Computed values

## thermal atomic layer deposition of PtSi from sequential Pt(CH2CHCH2)2 and SiH4 pulses on the silicon-terminated PtSi(011) surface (lattice parameters b < a < c), doses: 10 Pa for 2 s then 100 Pa for 10 s, with 5 s purges
a mean-field microkinetic model on r2SCAN+rVV10//rev-vdW-DF2 (worse than guessing on published processes) results
remark: this model missed its lab check; growth from the precursor alone may be false; the model has no sink for the precursor's carbon, so any that stays limits growth; saturation is unsure, as dense layers rebuild the surface; no growth of PtSi, with solid C favoured; that may be false, as this functional puts deposition too far uphill; a gap in growth may be false, as a full layer can jam in the model
net Pt growth per cycle (400 °C): 0.0090 atoms/nm²
net Si growth per cycle (400 °C): 0.0090 atoms/nm²